Within PBEsol + Landauer transport, Mn at the Σ5 [001] symmetric tilt grain boundary with (210) boundary plane in fcc Cu (sitting substitutionally on Cu positions, solute excess counted as 7.0 solute atoms per nm²) (remark: the same calculation in r2SCAN missed its lab check on pure metals' clean boundaries; what a magnetic solute adds depends strongly on the functional; may not be converged) is found to have a RA_↑ of 0.419 fΩ m² and a specific resistance, ↓ spin channel only of 1.06 fΩ m². Mn_Al substitution at the Σ3 (112)[1-10] STGB in CsCl-type NiAl (with 2.49 solute atoms per square nanometre) was studied in r²SCAN + Landauer transport (remark: this method missed its lab check on pure metals' clean boundaries; the functionals differ widely on the added resistance; what a magnetic solute adds depends strongly on the functional; may not be converged), where its RA_↑ equals 0.591 fΩ m² and its specific resistance, ↓ spin channel only equals 0.915 fΩ m². Co at the (10-12)[1-210] symmetric tilt grain boundary in hcp Ru (sitting substitutionally on Ru positions, solute excess counted as 5.84 solute atoms per nm²) was studied in r²SCAN + Landauer transport (remark: this method missed its lab check on pure metals' clean boundaries; what a magnetic solute adds depends strongly on the functional; the functionals differ on the solute's moment; may not be converged), where its RA_↑ equals 0.989 fΩ m² and its specific resistance, ↓ spin channel only equals 0.952 fΩ m². Ni at the Σ5 [001] symmetric tilt grain boundary with (210) boundary plane in fcc Rh (sitting substitutionally on Rh positions, solute excess counted as 6.19 solute atoms per nm²) was studied in PBEsol + Landauer transport (remark: the same calculation in r2SCAN missed its lab check on pure metals' clean boundaries; the solute changed the boundary's structure; what a magnetic solute adds depends strongly on the functional; the functionals differ on the solute's moment; may not be converged; its magnetic state is unsure), where its RA_↑ equals 0.812 fΩ m² and its specific resistance, ↓ spin channel only equals 0.812 fΩ m². Within PBEsol + Landauer transport, Co substituting for Si at the Σ3 (112)[1-10] symmetric tilt grain boundary in fluorite CoSi2 (0.96 solute atoms per nm²) (remark: the same calculation in r2SCAN missed its lab check on pure metals' clean boundaries; what a magnetic solute adds depends strongly on the functional; the functionals differ on the solute's moment; may not be converged) is found to have a RA_↑ of 3.30 fΩ m² and a specific resistance, ↓ spin channel only of 3.26 fΩ m². the Σ3 (112) twin boundary in B20 CoSi was studied in PBEsol + Landauer transport (remark: the same calculation in r2SCAN missed its lab check on pure metals' clean boundaries; sensitive to the cell, as the crystal has few channels; its magnetic state is unsure), where its RA_↑ equals 41.5 fΩ m² and its specific resistance, ↓ spin channel only equals 41.5 fΩ m². the B20 CoSi(001) / about 10 Å of melt-quenched TiN / B20 CoSi(001) junction (small samples, N = 3, lowest-energy one taken, film stack named from the bottom layer upward, close-packed directions parallel) was studied in PBEsol + Landauer transport (remark: the same calculation in r2SCAN missed its lab check on sharp joins of pure metals; a learned potential made the glass; the film is partly ordered; sensitive to the cell, as the crystal has few channels; its magnetic state is unsure), where its RA_↑ equals 115 fΩ m² and its specific resistance, ↓ spin channel only equals 115 fΩ m². Mn substituting for Si at the (112)[1-10] symmetric tilt grain boundary in C11b MoSi2 (1.22 solute atoms per nm²) was studied in PBEsol + Landauer transport (remark: the same calculation in r2SCAN missed its lab check on pure metals' clean boundaries; the functionals differ widely on the added resistance; what a magnetic solute adds depends strongly on the functional; the functionals differ on the solute's moment; may not be converged; sensitive to the cell, as the crystal has few channels), where its RA_↑ equals 89.9 fΩ m² and its specific resistance, ↓ spin channel only equals 28.5 fΩ m². the Σ25 (430)[001] symmetric tilt grain boundary in CsCl-type RuAl was studied in LDA + Landauer transport (remark: the same calculation in r2SCAN missed its lab check on pure metals' clean boundaries; may depend on the cell's size; its magnetic state is unsure), where its RA_↑ equals 1.61 fΩ m² and its specific resistance, ↓ spin channel only equals 1.61 fΩ m². Within PBEsol + Landauer transport, substitutional Co on Si sites at the (011) twin boundary in C54 TiSi2 (3.53 solutes/nm², a < b < c setting) (remark: the same calculation in r2SCAN missed its lab check on pure metals' clean boundaries; what a magnetic solute adds depends strongly on the functional; the functionals differ on the solute's moment; may not be converged; its magnetic state is unsure) is found to have a RA_↑ of 3.88 fΩ m² and a specific resistance, ↓ spin channel only of 3.82 fΩ m². Within PBEsol + Landauer transport, Mn at the Σ5 (310)[001] symmetric tilt boundary in body-centred cubic Mo (sitting substitutionally on Mo positions, solute excess counted as 6.37 solute atoms per nm²) (remark: the same calculation in r2SCAN missed its lab check on pure metals' clean boundaries; the functionals differ widely on the added resistance; what a magnetic solute adds depends strongly on the functional; the functionals differ on the solute's moment; may not be converged) is found to have a RA_↑ of 1.72 fΩ m² and a specific resistance, ↓ spin channel only of 1.32 fΩ m². the bcc molybdenum (110) junction with an approximately 10 Å thick melt-quenched MoO2 film at the interface (small samples, N = 3, lowest-energy one taken, film stack named from the bottom layer upward, close-packed directions parallel) was studied in PBEsol + Landauer transport (remark: the same calculation in r2SCAN missed its lab check on sharp joins of pure metals; a learned potential made the glass; the film has reacted with the leads; its magnetic state is unsure), where its RA_↑ equals 13.5 fΩ m² and its specific resistance, ↓ spin channel only equals 17.1 fΩ m². Mn at the Σ11 [1-10] symmetric tilt grain boundary with (113) boundary plane in fcc Ir (sitting substitutionally on Ir positions, solute excess counted as 8.16 solute atoms per nm²) was studied in PBEsol + Landauer transport (remark: the same calculation in r2SCAN missed its lab check on pure metals' clean boundaries; what a magnetic solute adds depends strongly on the functional; may not be converged), where its RA_↑ equals 0.788 fΩ m² and its specific resistance, ↓ spin channel only equals 1.40 fΩ m². the (21-34) twin boundary of HCP Ti was studied in LDA + Landauer transport (remark: the same calculation in r2SCAN missed its lab check; its magnetic state is unsure), where its RA_↑ equals 3.93 fΩ m² and its specific resistance, ↓ spin channel only equals 3.93 fΩ m².